First-principles data

Compound & Case & Theory & Remark & Result \\
\hline
Al$_{2}$SeS & neutral $\mathrm{V_{Se}}$ defect in a sheet, 36-site supercell & PBE+D3 & doubtful & ionization potential (IP) 5.59 eV \\
L12 Au$_{3}$Pt & - & DFT (PBEsol) & - & enthalpy of formation 0.05 eV per atom \\